When a (0 1 0)-oriented surface of In2MnZr2S6 (space group C2/m) (10.9 Å film) is calculated with r2SCAN+rVV10 (remark: not the ground state; doubtful: it includes the strain energy of another functional's geometry), the surface formation energy is 0.93 J/m^2.
When the (100) surface of Mo5Ag (space group P2/m) (8.0 Å film) is calculated with PBEsol, the calculated E_gap is 0.00 eV.
We ran PBEsol on La6PtSe3S2 (space group P-1) and found that its DOS near EF (about ±0.4 eV) is 0.601 states/eV per atom.
When a (1 0 0)-oriented surface of BaMgY2O5 (space group Immm) (5.6 Å film) is calculated with vdW-DF-cx, the electron affinity χ is 1.35 eV.
When a neutral Sr vacancy (V_Sr) (site 2 of 2) in Sr2Bi3 (space group Pnna) (40-atom cell, Bi-rich) is calculated with MACE-MPA-0 (machine-learned potential), the formation enthalpy is 0.80 eV.
We ran MACE-MPA-0 (machine-learned potential) on Si at the O position (Si_O) in cubic Sc2O3 (1 in 24) and found that its ΔE_sub is 9.21 eV.
When Ag2MnSnS4 (space group I-42m) is calculated with N12, the largest local magnetic moment (spin contribution) is 4.151 μ_B.
When the (10-11) surface of Mn2Te3 (space group P63/mcm) (6.1 Å film) is calculated with r2SCAN, the magnetization M is 1.37 μB per atom.